Computed values

elementary step CH₂CHC(O)CCHC* + O* → CHCHC(O)CCHC* + OH* on Mo(110)
functional: r2SCAN+rVV10//rev-vdW-DF2
remark: the same calculation in rev-vdW-DF2 missed its lab check
transition-state energy relative to the separately adsorbed reactants: 1.43 eV